formula	system	method	remark	result
HF on O-precovered Mo(110) (8.0 O/nm²)	A = 1.12 nm²	rev-vdW-DF2	-	net Bader charge on the adsorbate -0.03 e; work function change on adsorption 0.02 eV; highest harmonic wavenumber of the adsorbate 2605 cm-1
Mo(NH)F₂/β-Mo₂N(001) (mixed Mo/N termination)	-	rev-vdW-DF2	-	net Bader charge on the adsorbate -0.80 e; work function change on adsorption (one adsorbate per 1.08 nm²) 0.82 eV; highest harmonic wavenumber of the adsorbate 3410 cm-1
adsorbed AlH₃F on Al-terminated RuAl(100)	-	rev-vdW-DF2	-	net Bader charge on the adsorbate -1.22 e; work function change on adsorption (one adsorbate per 1.07 nm²) 0.40 eV; highest harmonic wavenumber of the adsorbate 1331 cm-1
HCl on the bare 4H-SiC(112̄0) surface	molecularly adsorbed at 0.93 per nm²	r2SCAN+rVV10	at best metastable, as a reacted form is lower in r2SCAN+rVV10	net Bader charge on the adsorbate 0.02 e; vacuum level shift on adsorption -0.66 eV
SiH₂Cl₂ adsorbed at the bare (0001) face of β-Si₃N₄	molecularly adsorbed at 0.67 per nm²	r2SCAN+rVV10	partly dissociated, with a bond stretched by over 18%; the surface is metastable, as it has a lower form; at best metastable, as a reacted form is lower in r2SCAN+rVV10	net Bader charge on the adsorbate 0.02 e; vacuum level shift on adsorption -0.36 eV
AlCl3 adsorbed on graphite(0001)	molecularly adsorbed at 0.77 per nm²	r2SCAN+rVV10	-	net Bader charge on the adsorbate -0.03 e; work function change on adsorption 0.53 eV
tBuOH adsorbed on α-cristobalite SiO2(101) with 4.9 single silanols per nm²	molecularly adsorbed at 0.61 per nm²	r2SCAN+rVV10	-	net Bader charge on the adsorbate 0.05 e; vacuum level shift on adsorption -0.43 eV
TiBr4 adsorbed on bare Co(0001)	coverage 1.19 per nm², intact	r2SCAN+rVV10	-	net Bader charge on the adsorbate -0.64 e; work function change on adsorption -0.38 eV; magnitude of the adsorbate's Hirshfeld spin moment 0.62 μB
Rh(Me-amd)(CO)2 adsorbed on Rh(111) precovered with 23.5 B per nm²	1.57 nm² cell, Me-amd: N,N'-dimethylacetamidinate	rev-vdW-DF2	the surface itself rearranges; an adsorbed state may be short-lived; the layer has a lower arrangement that the search missed; the search may have missed a lower arrangement of the layer	net Bader charge on the adsorbate -2.39 e; work function change on adsorption -0.85 eV; highest harmonic wavenumber of the adsorbate 3060 cm-1
atomic Br adsorbed on Ru(0001), with a quarter layer of O in hcp hollows (2×2)	adsorbate surface density 0.99 × 10¹⁸ m⁻²	r2SCAN+rVV10	-	net Bader charge on the adsorbate -0.31 e; work function change on adsorption -0.18 eV; magnitude of the adsorbate's Hirshfeld spin moment 0.00 μB
SiH₂Cl₂ on Si₀.₅Ge₀.₅(100) whose Si–Ge dimers carry OH on Si and H on Ge, alternating sides along the row	molecularly adsorbed at 0.82 per nm²	r2SCAN+rVV10	one random arrangement of the alloy	net Bader charge on the adsorbate -0.01 e; vacuum level shift on adsorption 0.31 eV
BF₃ on the 2×1 reconstructed Si(100) surface terminated by one Cl per dimer atom	molecularly adsorbed at 0.85 per nm²	r2SCAN+rVV10	-	net Bader charge on the adsorbate -0.02 e; vacuum level shift on adsorption 0.05 eV
Ta(CH3C(CH2)(CH3)N)(N(CH3)2)3 adsorbed on N-terminated ε-TaN(10-11)	-	rev-vdW-DF2	-	net Bader charge on the adsorbate -0.59 e; work function change on adsorption (one adsorbate per 1.96 nm²) -0.76 eV; highest harmonic wavenumber of the adsorbate 3052 cm-1
CF₄ adsorbed on AlN(0001) with NH₂ on 3/4 of the top Al atoms and NH₃ on the remaining 1/4	molecularly adsorbed at 1.00 per nm²	r2SCAN+rVV10	the slab has an unscreened polarization field	net Bader charge on the adsorbate -0.02 e; vacuum level shift on adsorption 0.00 eV
VCl₄ adsorbate on a hydroxylated α-Al₂O₃(0001) surface with a bridging OH coverage of 15.3 per nm²	molecularly adsorbed at 0.73 per nm²	r2SCAN+rVV10	a bond of the surface opens	net Bader charge on the adsorbate -0.53 e; vacuum level shift on adsorption 2.07 eV; magnitude of the adsorbate's Hirshfeld spin moment 1.07 μB
Me3Al on the unpassivated TiC(100) surface	molecularly adsorbed at 0.82 per nm²	r2SCAN+rVV10	-	net Bader charge on the adsorbate 0.06 e; work function change on adsorption 0.08 eV